Formula	Case	Functional	Remark	Result
CF3COOH adsorbed on Si0.5Ge0.5(100)-(2×1), with one H on each dimer atom	coverage 0.82 per nm², intact	RPBE-D3//r²SCAN+rVV10	not checked against measurements; one random arrangement of the alloy; at best metastable, as a reacted form is lower in r2SCAN+rVV10	adsorption energy, negative when adsorption is favourable -0.25 eV
the reaction CH2C(C)O* → CHC(C)O* + H* on Mo(321)	-	harmonic transition-state theory on RPBE//rev-vdW-DF2	-	log10 k_fwd (s⁻¹) at 200 °C 6.8; log10 k_fwd (s⁻¹) at 300 °C 7.9; log10 k_fwd (s⁻¹) at 400 °C 8.7; log10 of the site-normalized backward rate constant in s⁻¹ at unit coverages, 300 °C 4.1